Formula  Space group  Case  Functional  Remark  Result
chalcopyrite AgAlSe2  -  Bi substitutional on Ag (Bi_Ag), on 1 of 8 sublattice sites  r²SCAN  -  unit cell dimension a 6.096 Å; unit cell dimension c 10.78 Å; relative change in volume per atom 1.887 %
monoclinic Ba3 Ge2 Zn4  #12  (110) facet, 4.1 Å thin film  r²SCAN  -  surface energy per unit area 0.6 J/m²
NbTi3O8  Pmm2  neutral Nb-on-Ti antisite (site 3 of 3), 24-atom cell  OFR2  -  electronic density of states near the Fermi level (within about 0.4 eV) 0.523 states/eV per atom
InGa2P3  P2  neutral Ga vacancy (site 2 of 3), 24-atom cell  r2SCAN+rVV10  -  calculated largest energy gap near the Fermi level 1.319 eV; calculated energy gap between occupied and unoccupied states 0.000 eV
orthorhombic Br4 Na2 Sn1  #65  In substitutional on Sn (In_Sn), on 1 of 4 sublattice sites  AM05  -  calculated largest energy gap near the Fermi level 1.433 eV; calculated energy gap between occupied and unoccupied states 0.087 eV
hexagonal C3 Co1 N3 Sr3  #176  (0001) facet, 5.3 Å thin film  N12-SX  -  E_vac − E_VBM 2.3 eV
Ba2Zn4Ga3Ge  C222  neutral Ga vacancy (5-fold site), 30-atom cell, from the pure elements  GGA-PBEsol  -  ΔE_f 1.6 eV
tetragonal Al1 Fe2 Zn1  #119  (100) facet, 7.2 Å thin film  r2SCAN+rVV10  -  electronic density of states near the Fermi level (within about 0.2 eV) 0.632 states/eV per atom; degree of spin polarisation around E_F -43.17 %; largest local magnetic moment (spin contribution) 2.950 μ_B
Au4 Ga1 Hf1  -  (100) film, ~7 Å slab cut parallel to {110} of the tetragonal parent structure, with Ag occupying the outermost Au sites  GGA-PBEsol  -  vacuum work function 4.7 eV
hexagonal Ag1 Ge1 Sc1  #187  (11-20) facet, 4.3 Å thin film  vdW-DF-cx  -  vacuum work function 3.9 eV
orthorhombic Al1 In3 N5 Sc1  #44  (100) facet, 5.1 Å thin film  GGA-PBEsol  doubtful: the cell's symmetry or starting geometry may have kept it from a lower structure  surface energy per unit area 1.6 J/m²
ScAuCuGa  F-43m  (110) surface, 6.7 Å film  r²SCAN  -  surface energy per unit area 1.2 J/m²
hexagonal As3 Ca6 Cu6 P1 Sb2  #174  -  GGA-PBEsol  -  Ca3Cu3As2Sb–Ca3Cu3P2Sb mixing energy (P-62m endmembers as reference) 0.267 meV atom⁻¹
cubic Ir1 Rh1 Si1 Zn1  #216  (110) facet, 4.2 Å thin film  r²SCAN  -  average nearest-neighbour interatomic distance 2.462 Å; film thickness (nucleus to nucleus) 2.737 Å; smallest interatomic separation 2.405 Å
cubic Ir1 Ni1 Si1  #216  Sb substitutional on Si (Sb_Si), on 1 of 8 sublattice sites  r2SCAN+SOC  -  substitution energy 2.4 eV
cubic Bi1 Ca2 O4  #227  neutral O vacancy defect (Vac_O), 56-site supercell  GGA-PBEsol  doubtful: the cell isn't fully relaxed  electronic density of states near the Fermi level (within about 0.4 eV) 0.305 states/eV per atom